Computed values

Task: estimate the PET-MAD-S 1.6 (machine-learned potential) result for ordered InP0.5As0.5 [No. 187].
Answer: lowest optical phonon at the zone centre (negative if imaginary) 67.70 cm⁻¹

Q: What does HSE06+D3 give for a 2D form of hafnium pentatelluride [No. 8] (3 ML) (remark: doubtful)?
A: The electron affinity is 4.26 eV.

Task: estimate the r2SCAN+SOC result for Zn_Ga (5-fold site) in Sr2Pd4AuGa3 [No. 115] (6.67% Zn substitution).
Answer: density of states within about 0.4 eV of the Fermi level 0.419 states/eV per atom

Q: What does LAK give for Y6SiS5 [No. 12] (remark: doubtful: it includes the strain energy of another functional's geometry)?
A: The formation energy is -2.02 eV per atom.

Task: estimate the r2SCAN+D3(BJ) result for BaAl2Ti2O8(10-11) [No. 147] (slab thickness = 12.3 Å).
Answer: electron affinity 1.93 eV

Q: What does DFT-PBEsol give for TiRhCu2 [No. 139]?
A: The density of states within about 0.4 eV of the Fermi level is 0.413 states/eV per atom.

Task: estimate the B3PW91 result for HfSSe [No. 8].
Answer: theoretical band gap 1.73 eV

Task: estimate the DFT (LDA) result for Ba2Mg2AsPO [No. 63] (remark: doubtful: it includes the strain energy of another functional's geometry).
Answer: formation energy -1.65 eV per atom

Task: estimate the optB88-vdW result for Pd_Pt in Ir3Pt [No. 123] (on 1 of 8 sublattice sites).
Answer: density of states within about 0.4 eV of the Fermi level 1.084 states/eV per atom

Q: What does DFT-r2SCAN give for HgSnSe [P3m1]?
A: The formation energy is -0.23 eV per atom.

Task: estimate the HISS result for the (11-20) surface of Hg2Zn3SeTe4 [R3m] (4.4 Å film) (remark: doubtful: it includes the strain energy of another functional's geometry).
Answer: surface energy 0.18 J/m²

Q: What does N12 give for a neutral N vacancy in PdNi3N [C2/m] (30-atom cell, from the pure elements) (remark: doubtful: it includes the strain energy of another functional's geometry)?
A: The formation energy is 0.04 eV.